First-principles data

Cu2SiS3 [Cmc21] (+1.5% biaxial strain in the (010) plane) was studied in r2SCAN, where its d_max from Cu to its first coordination shell equals 2.327 angstrom and its strain component in the direction normal to (010) equals -1.167 %. ZnPdP [F-43m] was studied in rMS-RPBEl, where its volume equals 15.8 Å3/atom. Rb3BAs2 [C2/c] (+1.8% shear strain between [001] and [010]) was studied in SevenNet-0 (machine-learned potential) (remark: doubtful: it relaxed to a cell whose proportions differ from the given one's by over 8%), where its strain energy per atom equals 0.191 meV atom⁻¹ and its shear stress equals 0.094 GPa. triclinic calcium aluminum gallium oxide (CaAlGa₃O₇) [P1, triclinic] was studied in LDA (remark: doubtful), where its hole effective mass mh* harmonically averaged over directions equals 1.669 m_0. Within HSE06, hexagonal intermetallic MgCo₅ [P6̄2m, hexagonal] (remark: doubtful) is found to have a ΔEf of 0.06 eV/atom. Within PET-OMAD-S (machine-learned potential), tetragonal Ta₂Ti₂GeSi [P4mm, tetragonal] ([110]–[001] shear strain: +1.5%) is found to have a lowest zone-center optical phonon frequency (negative if imaginary) of 73.15 1/cm. Within r2SCAN+SOC, VP2 [C2/m] is found to have a near-Fermi-level density of states (DOS, window half-width ≈ 0.2 eV) of 0.132 states/eV per atom. tetragonal intermetallic MnGa₂ [P4/mmm, tetragonal] was studied in r2SCAN+SOC, where its magnetization M equals 0.71 Bohr magnetons per atom. Within PBEsol, tetragonal intermetallic Mg₆GaAl [P4/mmm, tetragonal] is found to have a ΔEf of -0.04 eV/atom. Within PET-MAD-S 1.6 (machine-learned potential), rhombohedral CdHg₄S₃Te₂ [R3m, rhombohedral] is found to have a lowest zone-center optical phonon frequency (negative if imaginary) of 16.54 1/cm. cubic thallium rubidium selenide (TlRbSe) [F4̄3m, cubic] was studied in DD-RSH-CAM, where its calculated lowest direct band-gap energy E_dir equals 2.615 eV. tetragonal intermetallic WRu₃Al₂ [P4/mmm, tetragonal] was studied in r2SCAN, where its lattice parameter along the a axis equals 3.015 angstrom, its unit-cell parameter c equals 9.116 angstrom, its calculated density equals 10.84 g/cc, its average nearest-neighbor distance equals 2.598 angstrom, its min. Al–1NN distance equals 2.558 angstrom and its d_max from Al to its first coordination shell equals 3.145 angstrom. rhombohedral YGaCO [R3̄m, rhombohedral] was studied in HSE06, where its ΔEf equals -1.46 eV/atom. Within BEEF-vdW, tetragonal magnesium cadmium selenide (MgCd₄Se₅) [I4̄m2, tetragonal] is found to have a calculated lowest direct band-gap energy E_dir of 0.832 eV. Within HSE06, orthorhombic intermetallic BaLa₂Zn₂ [Cmmm, orthorhombic] (remark: without LO-TO splitting) is found to have a highest-frequency Γ mode without LO–TO splitting of 166 1/cm. Within HSE06, tetragonal BeCdGe₂As₄ [I4̄, tetragonal] (ε = +2% along [001], all other strain components zero) (remark: without LO-TO splitting) is found to have a highest-frequency Γ mode without LO–TO splitting of 468 1/cm. Within r2SCAN, Ti2AlN [P63/mmc] (+1% uniaxial strain along [1-100]) is found to have a lowest zone-center optical phonon frequency (negative if imaginary) of 108.3 1/cm. Ga5AlN4P2 [P3m1] was studied in HSE06, where its calculated VBM–CBM gap equals 0.00 eV. Within r2SCAN+rVV10, Zr2Se3Te [P-6m2] is found to have a volume of 26.9 Å3/atom. Within PBEsol, Rb2LaBiS4 [P2/m] is found to have a bulk elastic modulus of 41 GPa. tetragonal lead telluride (PbTe₃) [P4/mmm, tetragonal] was studied in LDA, where its calculated VBM–CBM gap equals 0.00 eV. Within PET-OMat-S (machine-learned potential), tetragonal intermetallic Sc₃ZrCu₂ [P4/mmm, tetragonal] (+1.2% equibiaxial strain in (001)) is found to have a strain energy per atom of 1.661 meV atom⁻¹ and an average in-plane stress (tensile positive) of 1.136 GPa. monoclinic Y₂Hf₂O₇ (yttrium hafnate) [C2/m, monoclinic] was studied in r2SCAN (remark: without LO-TO splitting), where its highest-frequency Γ mode without LO–TO splitting equals 857 1/cm. Within PBEsol, FrTlIBr [P2/m] is found to have a mean high-frequency relative permittivity of 3.891 and a directionally averaged long-wavelength refractive index of 1.973. tetragonal rubidium gallium bromide (Rb₄GaBr₅) [I4, tetragonal] was studied in LAK, where its calculated lowest direct band-gap energy E_dir equals 3.987 eV. Within r2SCAN, hexagonal intermetallic YPd₂Cd [P6₃/mmc, hexagonal] (under an applied pressure of 9 GPa) is found to have a lattice parameter along the a axis of 4.480 angstrom, a unit-cell parameter c of 8.571 angstrom, a calculated density of 9.233 g/cc, an average nearest-neighbor distance of 2.746 angstrom and an average distance from the Cd site to its 6 nearest neighbors of 2.695 angstrom. monoclinic ScSb₃Se₂Te₄ [Pm, monoclinic] was studied in SevenNet-0+D3(BJ) (machine-learned potential), where its VRH shear modulus G equals 9.14 GPa, its Young's modulus (Voigt–Reuss–Hill average) equals 25.20 GPa and its Poisson's ratio (Hill) equals 0.378. orthorhombic intermetallic MgSn₂Bi₂ [Cmc2₁, orthorhombic] was studied in vdW-DF3-opt2, where its ΔEf equals -0.02 eV/atom. cubic intermetallic RhNiZn₂ [Fm3̄m, cubic] was studied in r2SCAN, where its ΔEf equals -0.37 eV/atom. Within PET-MAD-S 1.6 (machine-learned potential), MgTiRuIr [F-43m] (+2% biaxial strain in the (111) plane) (remark: without LO-TO splitting) is found to have a highest-frequency Γ mode without LO–TO splitting of 335 1/cm. MgGa3 [Pm-3m] was studied in r2SCAN, where its elastic stiffness constant C44 equals 13.04 GPa, its Poisson's ratio (Hill) equals 0.391, its vL (polycrystal) equals 3.791 km/s, its S-wave velocity of the polycrystalline material equals 1.607 km/s and its Debye temperature (elastic) equals 207.7 K. Within LAK, La3CoAl3Si2 [P-62m] is found to have a near-Fermi-level density of states (DOS, window half-width ≈ 0.2 eV) of 0.330 states/eV per atom.